non-polar orthorhombic (Pbcn) HfO2 with Ge on 18.8% of the cation sites, stress-free, one quasi-random Hf26Ge6O64 cell | HSE06 on r2SCAN+rVV10 geometries (remark: not checked against measurements) | calculated bandgap (counting any defect levels) 5.60 eV
cleavage of the Si–N bond of the silicon nitride cluster model Si(NH2)3-N(SiH3)2 by H2SO4 in aqueous solution, with 3 extra water molecules treated explicitly, 1 mol L⁻¹ preassembled etchant, via an associative pathway | ωB97M-V/SMD//B3LYP-D4 (remark: this method missed its lab check) | electronic energy of the reactant complex relative to the isolated reactants -96.5 kJ mol⁻¹ | relative electronic energy of TS1 (Si–O bond forming, separated reactants = 0) -89.0 kJ mol⁻¹ | electronic energy of intermediate 1 (adduct) referenced to the infinitely separated reactants -119.0 kJ mol⁻¹ | TS2 electronic energy (H transfer, vs. free reactants) -117.5 kJ mol⁻¹ | electronic energy ΔE of intermediate 2 (adduct) referenced to the free reactants -169.4 kJ mol⁻¹ | electronic energy of TS3 (H transfer) relative to the separated reactants -160.1 kJ mol⁻¹
alpha-Si3N4 (P31c), H on N's site, on the 2a site with 3 Si neighbours at a mean 1.73 Å, with the pure elements as reservoirs | HSE06 hybrid DFT (remark: not checked against measurements) | formation energy for EF in the middle of the band gap 5.14 eV | q minimizing the formation energy E_f(q) at EF = Eg/2 above the VBM 0.00 e | defect formation energy at the valence band maximum (q = +2) 1.86 eV | defect formation energy at the valence band maximum (q = 0) 5.14 eV | defect formation energy at the valence band maximum (q = -2) 13.56 eV | defect formation energy at the valence band maximum (q = -4) 25.06 eV
rutile tin dioxide (P4_2/mnm, tetragonal), Y_{Sn} | DD-RSH-CAM | nearest-neighbour distance dNN of Y (neighbour: O), charge +1 2.09 Å | yttrium displacement from the lattice site in the +1 charge state 0.38 Å | nearest-neighbour distance dNN of Y (neighbour: O), charge 0 2.13 Å | yttrium displacement from the lattice site in the 0 charge state 0.17 Å | nearest-neighbour distance dNN of Y (neighbour: O), charge -1 2.20 Å | yttrium displacement from the lattice site in the -1 charge state 0.00 Å